Calculations on MOF-74(Mg) with Mg occupying 1 out of 6 metal positions and H on the aromatic rings with PBE-D4 yield a binding of PH3 of 60.3 kJ/mol, a density of 0.897 g/cm³, a largest sphere that fits of 11.8 Å and a largest sphere that passes of 11 Å.